First-principles data

According to r²SCAN, nickel thiogallate (C2) has a largest magnetic moment from the spin density integrated over an atomic sphere of 1.38 Bohr magnetons.

At the r²SCAN level, Ra2CmSbO6 (Fm-3m) shows a largest magnetic moment from the spin density integrated over an atomic sphere of 6.34 Bohr magnetons.